BLYP run on AlNb₂ (#194), neutral Al on the Nb site (Al_Nb) (11-fold site), 36-atom cell finished: density of states within about 0.4 eV of the Fermi energy = 0.693 states/eV per atom
LDA run on InGaSSe (P63mc) finished: ΔHf = -0.57 eV/atom
r²SCAN+D3(BJ) run on TiSnS2Se2 (Cm) finished: ΔHf = -0.90 eV/atom
r2SCAN run on PdSe₂ (#205), Se-site Br (Br_Se), 1 in 16 finished: substitution energy E_sub = 0.26 eV
PBEsol run on TeO₂ (#96), neutral Cu interstitial defect (Cuᵢ), 24-atom cell, O-rich finished: ΔEf = 2.78 eV
rVV10 run on GeBi₂Te₄ (#160), freestanding sheet, 1 layer (remark: doubtful) finished: electron affinity χ = 5.13 eV
PBEsol run on LiZnPS₄ (#82), (100)-oriented surface, 5.7 Å film finished: electron affinity χ = 3.66 eV
PBEsol run on zincblende CdSe, Cd-site In (In_Cd), 1 in 16 finished: substitution energy E_sub = 0.66 eV
PBE run on CaAg (#123) finished: ρ0λ along c = 9.416 10⁻¹⁶ Ω m²
RPBE run on Cs4RbCa2As3 (I4/mmm) finished: directionally averaged hole effective mass (harmonic mean) = 0.758 m₀
PBE run on ordered Hf₀.₅Ti₀.₅Si₂ (#2), Hf-site Y (Y_Hf), 1 in 6 finished: substitution energy E_sub = 0.48 eV
PET-OMat-S (machine-learned potential) run on YInP₂ (#166), (112̄0)-oriented surface, 6.0 Å film finished: surface energy σ = 0.96 J/m2
PBE+D3(BJ) run on NbMoS₄ (#8), freestanding sheet, 1 layer (remark: doubtful: the gap is so narrow that the bands may be crossed or inverted) finished: theoretical VBM–CBM gap = 0.12 eV
PBEsol run on Ta2NbP3 (Amm2), (010) surface, 4.9 Å film (remark: doubtful: the cell's symmetry or starting geometry may have kept it from a lower structure) finished: density of states within about 0.2 eV of the Fermi energy = 0.737 states/eV per atom
PBEsol run on NaBiSn2O6 (R3) finished: lattice parameter a = 5.668 Å, c = 14.03 Å
PBE run on hexagonal LiO, (112̄0)-oriented surface, 6.3 Å film finished: mean distance to the closest neighbouring atom = 1.739 Å, vertical distance between the film's topmost and bottommost nuclei = 4.885 Å, smallest interatomic separation = 1.539 Å
LDA run on orthorhombic PtSi finished: density of states within about 0.4 eV of the Fermi energy = 0.251 states/eV per atom
r²SCAN+D4 run on NaHS (#11), (110)-oriented surface, 8.7 Å film finished: theoretical Eg (direct) = 3.977 eV
PBEsol run on TaVO₅ (#11), (010)-oriented surface, 5.6 Å film finished: valence band maximum below the vacuum level = 6.92 eV
PET-MAD-S 1.6 (machine-learned potential) run on TiVCo₂Si₂ (#31) finished: mean atomic volume = 12.2 Å³/atom
PBE+D3(BJ) run on Hf2TiSe6 (C2/m) finished: mean atomic volume = 23.0 Å³/atom
PBE+D4 run on hexagonal perovskite CsMgCl₃, (112̄0)-oriented surface, 14.9 Å film (remark: doubtful: it includes the strain energy of another functional's geometry) finished: surface energy σ = 0.22 J/m2
PBE run on ordered W₀.₅Mo₀.₅Si₂ (#12) finished: density of states within about 0.2 eV of the Fermi energy = 0.086 states/eV per atom
PBEsol run on trigonal Te (#152), (0001)-oriented surface, 15.9 Å film finished: vertical distance between the film's topmost and bottommost nuclei = 13.10 Å
PET-MAD-S 1.6 (machine-learned potential) run on Ge7Si5 (Cm) finished: ΔHf = 0.00 eV/atom
PBE run on NbSn₂Se₆ (#12), freestanding sheet, 2 layers finished: E_vac − EF = 5.38 eV
LAK run on NaTiNBr (#160), Br-site S (S_Br), 14.3% S finished: density of states within about 0.4 eV of the Fermi energy = 0.221 states/eV per atom, spin polarisation near the Fermi level = 49.40 %, cell spin magnetic moment = 3.984 μB, maximum local spin moment = 0.588 μB
r2SCAN run on Ca₂N (#166), (112̄0)-oriented surface, 3.6 Å film finished: density of states within about 0.2 eV of the Fermi energy = 0.347 states/eV per atom
PET-OMat-S (machine-learned potential) run on RuCoAl₂ (#4) finished: ΔHf = -0.43 eV/atom
SevenNet-l3i5 (machine-learned potential) run on CrMoCN (P3m1) finished: mean atomic volume = 9.7 Å³/atom
rVV10 run on WMoSTe₃ (#156), Mo-site Bi (Bi_Mo), 1 in 4 finished: lattice parameter a = 3.594 Å, c = 13.72 Å, mean dopant–neighbour distance over the 6 closest atoms = 2.930 Å, relative change in volume per atom = 5.233 %
PW91 run on ScGaAlN₃ (#156), neutral Al vacancy (V_Al) (site 2 of 2), 36-atom cell (remark: doubtful: the moment doesn't fit the electron count, so bands are partly filled on this k-mesh) finished: cell spin magnetic moment = 2.75 μB, maximum local spin moment = 0.495 μB